Computed values

Crystal	Space group	System	Method	Result
hexagonal ZrS2	P6_3mc, No. 186	-	r2SCAN+D3(BJ)	theoretical smallest direct gap 1.829 eV
NbCu2Al6	Fmmm	-	DFT-PBEsol	density of states within about 0.2 eV of the Fermi level 0.415 states/eV per atom
InSe	C2/m	-1.5% biaxial strain in the (100) plane	optPBE-vdW	volume 28.2 Å³/atom
tetragonal WNb2HfO10	P4, No. 75	at 10 gigapascals	MS-PBEl	onset of strong absorption (10 per μm) 3.929 eV; reflectance at 589 nm 17.33 %; refractive index at 589 nm 2.426; extinction coefficient at 589 nm 0.001; refractive index at 193 nm 2.034; extinction coefficient at 193 nm 1.456